DFT results

compound	space group	system	functional	remark	energy of formation [eV]
hexagonal dilithium peroxide	-	neutral O-site vacancy, supercell size: 32 atoms, chemical potential limit: Li-rich	LDA	doubtful: it includes the strain energy of another functional's geometry	-2.2
MgCdZn4O6	P3m1	neutral Mg-on-Zn antisite (site 4 of 4), 36-atom cell, from the pure elements	r²SCAN	-	-2.5
Mo$_2$TiWS$_8$	P$\bar{6}$m2, #187	neutral H at an interstitial site, 36-atom supercell, elemental reference states	MACE-MPA-0 (machine-learned potential)	doubtful: it includes the strain energy of another functional's geometry	0.9
NbGe$_3$	Pm$\bar{3}$n, #223	neutral antisite Ge on the Nb sublattice, supercell size: 32 atoms, chemical potential limit: Nb-rich	SevenNet-l3i5 (machine-learned potential)	-	1.5
Mg2CdZn3S6	P3m1	neutral Mg-on-Zn antisite (site 1 of 3), 36-atom cell, from the pure elements	SCAN	doubtful: it includes the strain energy of another functional's geometry	-1.4
RuNiAl2	P4/mmm	neutral Ni vacancy, under -3% of biaxial strain in the (001) plane, 32-atom cell, from the pure elements	SevenNet-0 (machine-learned potential)	-	1.2
Zn$_2$MgO$_3$	P3m1, #156	neutral Mg-site vacancy (site 2 of 2), 36-atom supercell, elemental reference states	SevenNet-0 (machine-learned potential)	-	7.9
ScInGa2O6	P-3m1	neutral Sc interstitial, 30-atom cell, from the pure elements	MACE-MPA-0 (machine-learned potential)	-	1.6